Compound; Symmetry; Case; Functional; Remark; Result
gaseous TeMe(NiPr2); -; name: (diisopropylamido)(methyl)tellurium; r2SCAN-D4//ωB97X-D3(BJ); "not checked against measurements; the ion is at best metastable"; adiabatic ionization potential 6.65 eV
nitrogen vacancy with an added hydrogen atom near the interface of Si₃N₄ deposited on the polar faces of Al₀.₂₅Ga₀.₇₅N; -; 1.4 Å deep in a-Si₃N₄ on N-face Al₀.₂₅Ga₀.₇₅N (000-1), interface 2; HSE06; "one site in one model; shallow levels aren't counted; the passivant doesn't stay bonded at the defect; its depth differs with its charge"; "most stable defect charge state with the Fermi energy at the valence-band maximum of Al₀.₂₅Ga₀.₇₅N 2 e; stable charge state at the CBM of Al₀.₂₅Ga₀.₇₅N 0.00 e"
the reaction SiH4* → SiH3* + H* on Si-terminated tetragonal WSi2(112) precovered with 4.0 N(CH3)2 per nm²; -; 1.24 nm² cell; harmonic transition-state theory on r2SCAN+rVV10//rev-vdW-DF2; the same calculation in rev-vdW-DF2 missed its lab check on clean surfaces' barriers; "log10 k_fwd (s⁻¹) at 200 °C 4.0; log10 k_fwd (s⁻¹) at 300 °C 5.2; log10 k_fwd (s⁻¹) at 400 °C 6.0; log10 of the reverse rate coefficient in s⁻¹ per surface site at 300 °C, for unit coverages of the reacting species 0.6; log₁₀ of the reaction probability per gas-surface collision at 300 °C, without blocking by the layer -6.7"
the reaction Ir(C2H4)2(acac)* → Ir(C2H4)(acac)* + C2H4* on Ir(211) precovered with 2.2 B per nm²; -; 1.82 nm² cell, acac: acetylacetonate; harmonic transition-state theory on rev-vdW-DF2; "this method missed its lab check on clean surfaces' barriers; it may split as it lands; DFT didn't follow the whole path; may be too fast, as any rise to the separated fragments isn't counted"; "log10 k_fwd (s⁻¹) at 200 °C 10.8; log10 k_fwd (s⁻¹) at 300 °C 11.3; log10 k_fwd (s⁻¹) at 400 °C 11.6"
reaction H₂O₂ + ZrF₃(NH₂) → NH₃ + ZrF₃(OOH) in aqueous solution; -; 1 mol dm⁻³ in pure water, undissociated forms, no explicit solvent; PBE0-D3(BJ)/SMD//B3LYP-D4; checked against only a few measurements; Gibbs free energy change for the reaction at 25 °C -69.2 kJ/mol
wurtzite AlN; P63mc; P on N's site, net spin 1 μB at charge +1 and 0 μB at charge 0; DD-r2SCAN; "from an extrapolated curve; such barriers missed their lab check, and real ones can be far lower"; classical hole trapping barrier from configuration-coordinate potential energy curves, defect charge 0 before capture 0.19 eV
amorphous In-Ga oxide (In:Ga = 3:1); -; "O atom (bonded to 3 In; to 4 In without the defect; 2.14 Å from the defect) at interstitial H (charge -1; as a hydroxyl; nearest metals In at 2.5 Å, In at 2.5 Å, In at 2.8 Å, In at 3.0 Å and In at 3.3 Å)"; r2SCAN; "not checked against measurements; a learned potential made the glass; it may ionize in a larger cell; metals trap two of the electrons, and in HSE06 such forms are almost never as stable as charge +1; includes a lasting rearrangement of the glass; without the cell's charged background, about 0.2 eV higher per unit of positive charge; with the core hole its sign may differ"; "O 1s BE shift (initial state only) vs. mean O BE of the defect-free film -0.56 eV; initial-state ΔBE(O 1s) vs. the same atom without the defect -0.48 eV"
α-cristobalite SiO2(101) with 4.9 single silanols per nm²; -; "reaction O-Ti(OEt)3* + H2O → O-Ti(OH)(OEt)2* + EtOH (co-reactant's ligand exchange; following O-H* + Ti(OEt)4 → O-Ti(OEt)3* + EtOH; the grafted Ti is bonded to one O of the surface), 1.63 nm² cell"; transition-state theory on HSE06-D3(BJ)//r2SCAN+rVV10; "r2SCAN+rVV10 missed its lab check on barriers; the products lie above the transition state"; log10 of the rate constant (s⁻¹) for reaction from the adsorbed state at 400 °C 10.3
Ge:Zn (Fd-3m, [Zn] = 6.8×10²⁰ cm⁻³, 1.56% of Ge sites); -; neutral dopants arranged periodically, fixed undoped r2SCAN cell, without spin-orbit interaction, Ec evaluated at L; r2SCAN; not checked against measurements; "change in energy on doping of the lowest level arising from the conduction band edge splitting 0.060 eV; spectral weight of the lowest level formed by splitting of the conduction band edge Ec 74 %; shift of the second-lowest split CBM level upon doping 0.263 eV; spectral weight (split conduction band edge, 2nd-lowest level) 15 %"
pristine Ru(0001) slab; -; band of the symmetric Ru-C stretch of CH2 bonded to C and two Ru (one mode per cell) at the reacting site after the step Et* → CH2=CH2* + H* (earlier: Et is adsorbed alone), cell covering 1.0 square nanometres; rev-vdW-DF2; "such values missed their lab check in r2SCAN+rVV10; the product may have lower forms"; vibrational frequency in the harmonic approximation 373 cm⁻¹
monoclinic HfO2; P21/c; In on Hf's site next to In on Hf's site, charge -1, spin 1/2, about C1 symmetry, nucleus: O with 2 Hf at 2.01 to 2.13 Å and 1 In at 2.11 Å, 2.78 Å from the atom with the most spin; r2SCAN on HSE06 geometries; this charge is never the stable one; "eQV_zz/h at the ¹⁷O nucleus -2.18 MHz; integrated spin magnetization in the atom's Voronoi volume 0.063 electrons"
gas-phase dissociation W(CO)5(thf)⁻ (in loosely held pieces) → W(CO)4(thf)⁻ + CO; -; thf: tetrahydrofuran; ωB97M-V//ωB97X-D3(BJ); not checked against measurements; dissociation energy D_0 1.61 eV